Calculated properties

| formula | functional | remark | result |
|---|---|---|---|
| amorphous C29B27N23Si21 at 2.329 g/cm³ | r²SCAN+rVV10 | a learned potential made the glass | Young's modulus 206 GPa; mean bond length 1.694 Å; formation energy -0.221 eV/atom; pressure -6.3 GPa |
| amorphous Ge30As26Te39Se5 | r²SCAN+rVV10 | a learned potential made the glass | density 5.238 g/cm³; Young's modulus 26.3 GPa; mean coordination 2.86; mean bond length 2.593 Å; formation energy 0.0612 eV/atom |
| non-crystalline SbSe (atomic ratio Sb:Se = 49:51) | r²SCAN | a learned potential made the glass | static dielectric constant 28.4 |
| non-crystalline Si27.6La6.9O65.5 | r²SCAN+rVV10 | a learned potential made the glass | density 3.153 g/cm³; Young's modulus 62.4 GPa; mean coordination of the cations 4.50; mean bond length 1.876 Å; formation energy -3.13 eV/atom |